Computed values

Calculations on monoclinic C₈H₉N₃S (P2₁) with r2SCAN+rVV10 shifted to the HSE06 gap yield a static refractive index n(0) of 1.89, an electronic part of the relative permittivity (εel) of 3.58, an index of refraction at 589 nm of 1.96, a birefringence in the long-wavelength limit of 0.453, a birefringence at 589 nm of 0.528 and an Abbe number Vd of 18.

Calculations on Na3SiH7 (C2/m) with r2SCAN shifted to the HSE06 gap yield a static refractive index n(0) of 1.75, an electronic part of the relative permittivity (εel) of 3.05, an index of refraction at 589 nm of 1.79, a birefringence in the long-wavelength limit of 0.030, a birefringence at 589 nm of 0.033 and an Abbe number Vd of 22.

Calculations on monoclinic (H₃O)₂C₂O₂N₈ (C2/m) with r2SCAN+rVV10 shifted to the HSE06 gap yield a static refractive index n(0) of 1.81, an electronic part of the relative permittivity (εel) of 3.26, an index of refraction at 589 nm of 1.85, a birefringence in the long-wavelength limit of 0.513, a birefringence at 589 nm of 0.572 and an Abbe number Vd of 22.

Calculations on trigonal SrMnSnBr₆ (P3̄1c) with r2SCAN+U+rVV10 shifted to the HSE06 gap yield a static refractive index n(0) of 2.05, an electronic part of the relative permittivity (εel) of 4.19, an index of refraction at 589 nm of 2.15, a birefringence in the long-wavelength limit of 0.034, a birefringence at 589 nm of 0.036 and an Abbe number Vd of 14.

Calculations on huntite-type CeSc₃(BO₃)₄ with r2SCAN+U shifted to the HSE06 gap yield a static refractive index n(0) of 1.74, an electronic part of the relative permittivity (εel) of 3.04, an index of refraction at 589 nm of 1.76, a birefringence in the long-wavelength limit of 0.054, a birefringence at 589 nm of 0.056 and an Abbe number Vd of 69.

Calculations on Ba(N3)Br (P21/m) with r2SCAN shifted to the HSE06 gap yield a static refractive index n(0) of 1.89, an electronic part of the relative permittivity (εel) of 3.58, an index of refraction at 589 nm of 1.94, a birefringence in the long-wavelength limit of 0.523, a birefringence at 589 nm of 0.578 and an Abbe number Vd of 28.

With r2SCAN+rVV10 shifted to the HSE06 gap, we obtain for Tl2SrPuCl8 (P2/m) a static refractive index n(0) of 2.18, an electronic part of the relative permittivity (εel) of 4.74, an index of refraction at 589 nm of 2.00, a birefringence in the long-wavelength limit of 0.155, a birefringence at 589 nm of 0.071 and an optical absorption edge at 1 μm⁻¹ (direct transitions only) of 1.01 eV.

With r2SCAN shifted to the HSE06 gap, we obtain for RbY(SeO4)2 (P-3m1) a static refractive index n(0) of 1.59, an electronic part of the relative permittivity (εel) of 2.54, an index of refraction at 589 nm of 1.61, a birefringence in the long-wavelength limit of 0.027, a birefringence at 589 nm of 0.027 and an Abbe number Vd of 54.

With r2SCAN shifted to the HSE06 gap, we obtain for Cu2HfTe2S (C2/m) a static refractive index n(0) of 3.48, an electronic part of the relative permittivity (εel) of 12.1, an index of refraction at 589 nm of 3.32, a birefringence in the long-wavelength limit of 0.842, a birefringence at 589 nm of 0.821 and an optical absorption edge at 1 μm⁻¹ (direct transitions only) of 0.75 eV.

With r2SCAN shifted to the HSE06 gap, we obtain for triclinic BaPuO₄(OH)·H₂O (P1̄) a static refractive index n(0) of 1.90, an electronic part of the relative permittivity (εel) of 3.63, an index of refraction at 589 nm of 1.96, a birefringence in the long-wavelength limit of 0.246, a birefringence at 589 nm of 0.266 and an Abbe number Vd of 21.

With r2SCAN+U shifted to the HSE06 gap, we obtain for triclinic LiMnP₄O₁₂ (P1) a static refractive index n(0) of 1.60, an electronic part of the relative permittivity (εel) of 2.55, an index of refraction at 589 nm of 1.62, a birefringence in the long-wavelength limit of 0.090, a birefringence at 589 nm of 0.108 and an Abbe number Vd of 39.

Calculations on CoGaCr4S8 (F-43m) with r2SCAN shifted to the HSE06 gap yield a static refractive index n(0) of 3.39, an electronic part of the relative permittivity (εel) of 11.5, an index of refraction at 589 nm of 2.99, an optical absorption edge at 1 μm⁻¹ (direct transitions only) of 0.80 eV, a calculated onset energy in excess of the band gap Eg of 0.00 eV and an optical absorption edge at 10 μm⁻¹ (direct transitions only) of 1.51 eV.

With r2SCAN+rVV10 shifted to the HSE06 gap, we obtain for orthorhombic BaLaAgTe₃ (Cmcm) a static refractive index n(0) of 2.78, an electronic part of the relative permittivity (εel) of 7.70, an index of refraction at 589 nm of 3.19, a birefringence in the long-wavelength limit of 0.048, a birefringence at 589 nm of 0.043 and an optical absorption edge at 1 μm⁻¹ (direct transitions only) of 2.09 eV.

With r2SCAN shifted to the HSE06 gap, we obtain for LuO(OH) (P21/m) a static refractive index n(0) of 1.87, an electronic part of the relative permittivity (εel) of 3.49, an index of refraction at 589 nm of 1.89, a birefringence in the long-wavelength limit of 0.045, a birefringence at 589 nm of 0.048 and an Abbe number Vd of 55.

Calculations on orthorhombic Sn₂OBrF (Cmme) with r2SCAN shifted to the HSE06 gap yield a static refractive index n(0) of 2.34, an electronic part of the relative permittivity (εel) of 5.49, an index of refraction at 589 nm of 2.49, a birefringence in the long-wavelength limit of 0.057, a birefringence at 589 nm of 0.054 and an optical absorption edge at 1 μm⁻¹ (direct transitions only) of 2.74 eV.

With r2SCAN+rVV10 shifted to the HSE06 gap, we obtain for monoclinic CuMgCl₃ (P2₁/m) a static refractive index n(0) of 1.79, an electronic part of the relative permittivity (εel) of 3.22, an index of refraction at 589 nm of 1.82, a birefringence in the long-wavelength limit of 0.060, a birefringence at 589 nm of 0.066 and an Abbe number Vd of 40.

Calculations on tetragonal Na₂ZnGeS₄ (I4̄) with r2SCAN shifted to the HSE06 gap yield a static refractive index n(0) of 2.11, an electronic part of the relative permittivity (εel) of 4.46, an index of refraction at 589 nm of 2.20, a birefringence in the long-wavelength limit of 0.057, a birefringence at 589 nm of 0.056 and an Abbe number Vd of 18.

Calculations on monoclinic Mn(H₂SO₄)₂(HSO₄)₂ (P2₁/c) with r2SCAN+U+rVV10 shifted to the HSE06 gap yield a static refractive index n(0) of 1.57, an electronic part of the relative permittivity (εel) of 2.47, an index of refraction at 589 nm of 1.58, a birefringence in the long-wavelength limit of 0.061, a birefringence at 589 nm of 0.063 and an Abbe number Vd of 83.

Calculations on monoclinic C₁₂H₂₀Cl₂N₂O₂Pd (P2₁) with r2SCAN+rVV10 shifted to the HSE06 gap yield a static refractive index n(0) of 1.71, an electronic part of the relative permittivity (εel) of 2.93, an index of refraction at 589 nm of 1.75, a birefringence in the long-wavelength limit of 0.117, a birefringence at 589 nm of 0.139 and an Abbe number Vd of 23.

Calculations on triclinic C₆H₇Cl₂N (P1̄) with r2SCAN+rVV10 shifted to the HSE06 gap yield a static refractive index n(0) of 1.78, an electronic part of the relative permittivity (εel) of 3.18, an index of refraction at 589 nm of 1.82, a birefringence in the long-wavelength limit of 0.302, a birefringence at 589 nm of 0.330 and an Abbe number Vd of 26.

With r2SCAN+rVV10 shifted to the HSE06 gap, we obtain for PoBr (C2/m) a static refractive index n(0) of 3.37, an electronic part of the relative permittivity (εel) of 11.3, an index of refraction at 589 nm of 4.46, a birefringence in the long-wavelength limit of 0.469, a birefringence at 589 nm of 1.009 and an optical absorption edge at 1 μm⁻¹ (direct transitions only) of 1.67 eV.

With r2SCAN+U+rVV10 shifted to the HSE06 gap, we obtain for Fe2VCl8 (C2/m) a static refractive index n(0) of 2.00, an electronic part of the relative permittivity (εel) of 3.99, an index of refraction at 589 nm of 2.58, a birefringence in the long-wavelength limit of 0.357, a birefringence at 589 nm of 1.435 and an optical absorption edge at 1 μm⁻¹ (direct transitions only) of 2.17 eV.

Calculations on C14H10N6 (P-1) with r2SCAN+rVV10 shifted to the HSE06 gap yield a static refractive index n(0) of 1.84, an electronic part of the relative permittivity (εel) of 3.37, an index of refraction at 589 nm of 1.89, a birefringence in the long-wavelength limit of 0.226, a birefringence at 589 nm of 0.259 and an Abbe number Vd of 19.

With r2SCAN shifted to the HSE06 gap, we obtain for orthorhombic MgTi₂O₅ (Cmcm) a static refractive index n(0) of 1.88, an electronic part of the relative permittivity (εel) of 3.55, an index of refraction at 589 nm of 1.92, a birefringence in the long-wavelength limit of 0.160, a birefringence at 589 nm of 0.168 and an Abbe number Vd of 34. As measured, it has a refractive index of 2.23 (at 589 nm, greatest principal value).

Calculations on monoclinic Rb₃YAc₂O₆ (C2/m) with r2SCAN shifted to the HSE06 gap yield a static refractive index n(0) of 1.84, an electronic part of the relative permittivity (εel) of 3.38, an index of refraction at 589 nm of 1.87, a birefringence in the long-wavelength limit of 0.062, a birefringence at 589 nm of 0.068 and an Abbe number Vd of 37.

With r2SCAN shifted to the HSE06 gap, we obtain for rhombohedral K₇SrLu₂B₁₅O₃₀ (R32) a static refractive index n(0) of 1.54, an electronic part of the relative permittivity (εel) of 2.38, an index of refraction at 589 nm of 1.55, a birefringence in the long-wavelength limit of 0.004, a birefringence at 589 nm of 0.005 and an Abbe number Vd of 73.

With r2SCAN+rVV10 shifted to the HSE06 gap, we obtain for TlGeON (Pca21) a static refractive index n(0) of 2.33, an electronic part of the relative permittivity (εel) of 5.44, an index of refraction at 589 nm of 2.46, a birefringence in the long-wavelength limit of 0.053, a birefringence at 589 nm of 0.063 and an Abbe number Vd of 13.

Calculations on monoclinic Li₃Ca₂TaSe₆ (C2/m) with r2SCAN shifted to the HSE06 gap yield a static refractive index n(0) of 2.70, an electronic part of the relative permittivity (εel) of 7.27, an index of refraction at 589 nm of 3.55, a birefringence in the long-wavelength limit of 0.049, a birefringence at 589 nm of 0.395 and an optical absorption edge at 1 μm⁻¹ (direct transitions only) of 1.89 eV.

With r2SCAN shifted to the HSE06 gap, we obtain for monoclinic Be₃(PO₄)₂ (C2/c) a static refractive index n(0) of 1.60, an electronic part of the relative permittivity (εel) of 2.56, an index of refraction at 589 nm of 1.61, a birefringence in the long-wavelength limit of 0.020, a birefringence at 589 nm of 0.021 and an Abbe number Vd of 100.

Calculations on triclinic C₇H₅NO₅ (P1̄) with r2SCAN+rVV10 shifted to the HSE06 gap yield a static refractive index n(0) of 1.87, an electronic part of the relative permittivity (εel) of 3.51, an index of refraction at 589 nm of 1.97, a birefringence in the long-wavelength limit of 0.680, a birefringence at 589 nm of 0.837 and an Abbe number Vd of 11.

Calculations on monoclinic BiGaHfO₅ (C2/c) with r2SCAN shifted to the HSE06 gap+SOC yield a static refractive index n(0) of 2.22, an electronic part of the relative permittivity (εel) of 4.93, an index of refraction at 589 nm of 2.33, a birefringence in the long-wavelength limit of 0.109, a birefringence at 589 nm of 0.118 and an Abbe number Vd of 14.

With r2SCAN+rVV10 shifted to the HSE06 gap, we obtain for monoclinic CsAuS₃ (C2/c) a static refractive index n(0) of 2.27, an electronic part of the relative permittivity (εel) of 5.15, an index of refraction at 589 nm of 2.41, a birefringence in the long-wavelength limit of 0.308, a birefringence at 589 nm of 0.380 and an Abbe number Vd of 11.